Calculated properties

Formula & Space group & Theory & Result \\
\hline
aluminogermanate sodalite Li$_{4}$Al$_{3}$Ge$_{3}$O$_{12}$Cl & - & r2SCAN & Li root mean square displacement (1D RMSD) at 0 K 0.088 Å; Al root mean square displacement (1D RMSD) at 0 K 0.045 Å; Ge root mean square displacement (1D RMSD) at 0 K 0.037 Å; O root mean square displacement (1D RMSD) at 0 K 0.058 Å; Cl root mean square displacement (1D RMSD) at 0 K 0.068 Å \\
Na$_{3}$Sr$_{2}$TaO$_{6}$ (sodium strontium tantalum oxide) & C2/m & r2SCAN & Na root mean square displacement (1D RMSD) at 0 K 0.067 Å; Sr root mean square displacement (1D RMSD) at 0 K 0.039 Å; Ta root mean square displacement (1D RMSD) at 0 K 0.028 Å; O root mean square displacement (1D RMSD) at 0 K 0.056 Å \\
Sr3AlP3 & Pnma & r2SCAN+rVV10 & Sr root mean square displacement (1D RMSD) at 0 K 0.044 Å; Al root mean square displacement (1D RMSD) at 0 K 0.053 Å; P root mean square displacement (1D RMSD) at 0 K 0.052 Å \\
D019 Ni$_{3}$Sn & - & r2SCAN & Ni root mean square displacement (1D RMSD) at 0 K 0.042 Å; Sn root mean square displacement (1D RMSD) at 0 K 0.033 Å \\
monoclinic holmium(III) oxide & - & r2SCAN & Ho root mean square displacement (1D RMSD) at 0 K 0.030 Å; O root mean square displacement (1D RMSD) at 0 K 0.055 Å \\
CeSe2S & P21/m & r2SCAN+rVV10 & Ce root mean square displacement (1D RMSD) at 0 K 0.036 Å; Se root mean square displacement (1D RMSD) at 0 K 0.049 Å; S root mean square displacement (1D RMSD) at 0 K 0.052 Å \\
Al2S3 & Cc & r2SCAN & Al root mean square displacement (1D RMSD) at 0 K 0.053 Å; S root mean square displacement (1D RMSD) at 0 K 0.054 Å \\
Mn$_{3}$Fe$_{2}$Ge$_{3}$ (manganese iron germanide) & P6$_{3}$/mcm & r2SCAN & Mn root mean square displacement (1D RMSD) at 0 K 0.046 Å; Fe root mean square displacement (1D RMSD) at 0 K 0.041 Å; Ge root mean square displacement (1D RMSD) at 0 K 0.039 Å \\